First-principles data

DFT-r2SCAN gives an added sulfur atom in amorphous Ta4N5 (in one cell, at the most stable site, with nearby atoms Ta 2.44, Ta 2.51, Ta 2.59, Ta 2.69, N 2.78, Ta 3.07 Å away) (remark: a most stable site has a host atom moved to another place, and a lower one may have been missed; a learned potential made the glass) an AIM charge of S of -1.15 e, an estimated sulfur partial volume v_S of 11.1 Å^3 and a max. host atom displacement (N moves most) of 2.77 Å. DFT-r2SCAN gives Na on Zn's site next to interstitial H in zinc-blende ZnS (space group F-43m) (charge 0) (remark: leaves out electrons in basins with no nucleus) an average partial charge from Bader analysis of 3 sulfur atoms 2.5 Å away from the defect center of -1.02 e, a net Bader charge of one sulfur atom located 2.6 Å from the centre of the defect of -0.37 e, an average partial charge from Bader analysis of 3 zinc atoms 3.8 Å away from the defect center of 0.91 e, an average partial charge from Bader analysis of 2 zinc atoms 3.9 Å away from the defect center of 0.94 e, an average partial charge from Bader analysis of 3 zinc atoms 4.0 Å away from the defect center of 0.94 e and an average partial charge from Bader analysis of 3 sulfur atoms 4.3 Å away from the defect center of -0.97 e. DFT-r2SCAN predicts that S trapped at a vacancy of W in WC (space group P-6m2) (S next to 2 C) has a partial charge on sulfur from Bader analysis of 0.06 e and a volume of the S atom's Bader basin of 12.3 Å^3. r2SCAN on r2SCAN+rVV10 geometries predicts that an S atom (in CH3O3S; bonded to 3 O and C; accepting an H bond from O) of reacted MeSO3H (split into CH3O3S (on Cu) and H (on O)) on Cu2O(111) (clean surface) (surface coverage 0.81 nm⁻²) (remark: another termination may be more stable; the surface is metastable, as it has a lower form; includes a rearrangement of the slab; other products may be lower) has a ground-state Bader charge of S of 3.20 e. DFT-r2SCAN predicts that the V_Si–S complex in pentatitanium trisilicide (Ti5Si3) (space group P6_3/mcm) (S coordination: 9 Ti + 2 Si) has a partial charge on sulfur from Bader analysis of -1.66 e and a volume of the S atom's Bader basin of 19.8 Å^3. DFT-r2SCAN gives the V_Si–S complex in titanium disilicide (TiSi2) (space group Cmcm) (lowest in energy of the symmetry-distinct Si sites, S coordination: 8 Si + 4 Ti) a partial charge on sulfur from Bader analysis of -1.09 e and a volume of the S atom's Bader basin of 17.6 Å^3. r2SCAN on r2SCAN+rVV10 geometries gives an S atom (bonded to H and C, and to Ni of the surface) of intact adsorbed BuSH on bare NiSi(010), in the setting Pnma, whose b is the shortest axis (coverage 0.89 per nm²) (remark: the thin slab distorts; the surface is metastable, as it has a lower form; at best metastable, as a reacted form is lower) a ground-state Bader charge of S of 0.00 e, an atoms-in-molecules (AIM) charge on S with the core vacancy present and its charge counted of -0.14 e and a change in adsorbate Bader electron population from the ground state to the core-hole state (overestimates electron transfer) of 0.58. DFT-r2SCAN gives S on As's site next to Zn on Ga's site in zinc-blende GaAs (space group F-43m) (charge 0, atom: S with 3 Ga at 2.44 Å and 1 Zn at 2.50 Å, part of the defect) a ground-state Bader charge of S of -0.88 e.